DFT results

formula  symmetry  method  magnetic moment at the Lu site [μ_B]
LuNi5  P6/mmm  r2SCAN  -0.06